monoclinic Na₂YAcSe₄ (space group No. 10) by r²SCAN+rVV10 → m_e* 0.57 m_0